First-principles data

r2SCAN+rVV10 run on bare rutile SnO2(110), ligand transfer O* + PF5 → O-PF4* + F*, which hands F to a top Sn atom (originally bonded to 5 O), 1.29 nm² cell (remark: sensitive to the slab's thickness; the saddle may be that of another motion) finished: fluorine-tin distance in the transition-state geometry, for the bond that forms = 1.94 Å, phosphorus-oxygen distance in the transition-state geometry, for the bond that forms = 1.67 Å, phosphorus-fluorine distance in the transition-state geometry, for the bond that breaks = 2.74 Å, lower-bound estimate of the imaginary harmonic frequency at the transition state = 46 cm-1